DFT results

r2SCAN+rVV10 gives Zn3(AsO4)2·8H2O (C2/m) a calculated layer band gap of 4.26 eV and a calculated layer least direct gap of 4.29 eV.

r2SCAN+rVV10 gives TiNF (Pmmn) a calculated layer band gap of 0.98 eV.

r2SCAN+rVV10 predicts that TaFeSe₃ (No. 11) has a calculated layer band gap of 0.11 eV, a calculated layer least direct gap of 0.15 eV and a calculated layer band gap with spin-orbit coupling of 0.09 eV.

DFT-HSE06 gives MoTe₂ (No. 186) a calculated layer band gap of 1.51 eV.